We ran DFT (LDA) on Y3Co2Zn (P4/mmm, no. 123) (remark: doubtful: it includes the strain energy of another functional's geometry) and found that its formation energy per atom is -0.19 eV atom⁻¹.
We ran PBEsol+DMFT on Mn substituting for Fe in Fe4PtPd (F-43m) (1 in 16) and found that its maximum long-time d-shell magnetic moment in the paramagnetic phase is 2.629 Bohr magnetons and its maximum instantaneous local moment of a d shell is 3.066 Bohr magnetons.
We ran DFT-HSE06 on Pb2SnS3 (Immm, no. 71) and found that its computed Eg^dir is 0.395 eV.
We ran r²SCAN-L on a Sc dopant on a Ti site (ScTi) in HfTi4C5 (I4/m, no. 87) (1 of 12 replaced) and found that its D(E) averaged from about 0.4 eV below to about 0.4 eV above EF is 0.170 states/eV per atom.
We ran PBEsol+U on a Cl dopant on a P site (ClP) (6-fold site) in LaCo5P3 (Cmcm, no. 63) (1 of 12 replaced) and found that its D(E) averaged from about 0.4 eV below to about 0.4 eV above EF is 0.592 states/eV per atom.
When a Si dopant on an As site (SiAs) in Co2AsO4Cl (P21/m, no. 11) (1 of 4 replaced) is calculated with DFT-r2SCAN, the total spin moment per cell is 25 Bohr magnetons and the largest on-site spin moment is 2.722 Bohr magnetons.
When Fe substituting for Mn in Na2MnTeO6 (R3) (1 in 4) is calculated with DFT-r2SCAN (remark: doubtful), the computed highest occupied to lowest unoccupied eigenvalue gap is 0.000 eV.
We ran DFT-r2SCAN on GaAlS3 (R3c, no. 161) and found that its formation energy per atom is -0.93 eV atom⁻¹.